DFT (PBEsol) predicts that C2La (C2/c) has an average of the 10 shortest interatomic distances from the La site of 2.805 Å.